Computed values

At the r²SCAN level, C_N (next to 2 Ge) in monoclinic Y₂ZnGeN₄ (Pm, No. 6) (1 in every 16 substituted) shows an a-axis lattice constant of 5.319 Å, a lattice constant b of 3.489 Å, a unit-cell parameter c of 6.827 Å, an average distance from the dopant site to its 2 nearest neighbors of 2.054 Å and a change in cell volume per atom of 1.041 %. According to r²SCAN, orthorhombic NbW₂Mo (Immm, No. 71) has an a-axis lattice constant of 3.188 Å, a lattice constant b of 4.500 Å, a unit-cell parameter c of 9.075 Å, a volumetric mass density of 14.20 g/cm3, an average nearest-neighbor distance of 2.750 Å and a shortest interatomic contact of 2.748 Å. At the r²SCAN level, rhombohedral Nb₃Mo₃SnGe (R3, No. 146) shows an a-axis lattice constant of 7.228 Å and a unit-cell parameter c of 8.873 Å. According to r²SCAN, Al_Zn in cubic LaAgZn₂ (Fm3̄m, No. 225) (1 in every 16 substituted) has an a-axis lattice constant of 6.921 Å, an average distance from the dopant site to its 8 nearest neighbors of 2.995 Å and a change in cell volume per atom of 0.228 %. According to HSE, Si_P (next to 2 Al and 2 B) in orthorhombic Al₃BP₃As (Pmm2, No. 25) (1 in every 12 substituted) has an a-axis lattice constant of 3.711 Å, a lattice constant b of 7.437 Å, a unit-cell parameter c of 5.403 Å, an average distance from the dopant site to its 4 nearest neighbors of 2.315 Å and a change in cell volume per atom of 0.528 %. According to r²SCAN, Sn_Mg (next to 12 Cu, 1 In and 3 Mg) in trigonal Mg₃Cu₈In (P3m1, No. 156) (1 in every 9 substituted) has an a-axis lattice constant of 4.970 Å, a unit-cell parameter c of 7.970 Å, an average distance from the dopant site to its 16 nearest neighbors of 2.941 Å and a change in cell volume per atom of 0.848 %. At the r²SCAN level, orthorhombic ZnCrAlS₄ (Imma, No. 74) shows an a-axis lattice constant of 7.068 Å, a lattice constant b of 7.082 Å and a unit-cell parameter c of 10.01 Å. According to r²SCAN, Rh3NiZn4 (P4/mmm) has an a-axis lattice constant of 2.967 Å and a unit-cell parameter c of 11.70 Å. According to HSE, SrGeN2 (P21/c) has an a-axis lattice constant of 5.978 Å, a lattice constant b of 7.757 Å and a unit-cell parameter c of 5.619 Å. At the r²SCAN level, AlBAs2 (P-4m2) shows an a-axis lattice constant of 3.662 Å, a unit-cell parameter c of 10.76 Å, a volumetric mass density of 4.318 g/cm3, an average nearest-neighbor distance of 2.245 Å and a shortest interatomic contact of 2.161 Å. According to GGA-PBEsol, a slab cut parallel to the (100) plane of AlB₂P₂As (slab thickness of about 9 Å, surface indexed in the ordered cell) has an a-axis lattice constant of 3.436 Å, a lattice constant b of 15.20 Å, an average nearest-neighbor distance of 2.049 Å and a distance between the outermost atomic planes of 7.506 Å. At the GGA-PBEsol level, monoclinic Sc₃Co₂Ni₇ (C2/m, No. 12) shows an a-axis lattice constant of 8.207 Å, a lattice constant b of 4.738 Å and a unit-cell parameter c of 8.308 Å.